RuO2 (ruthenium dioxide) (P4_2/mnm, no. 136), rutile structure, uniaxial tensile stress along [110]; r2SCAN (remark: run without spin, though a magnetic state lies lower at the highest stress); Ru-O bond length (most elongated bond of this type) under a tensile strain of 0%: 1.934 Å; Ru-O bond length (most elongated bond of this type) under a tensile strain of 1%: 1.950 Å; Ru-O bond length (most elongated bond of this type) under a tensile strain of 2.5%: 1.972 Å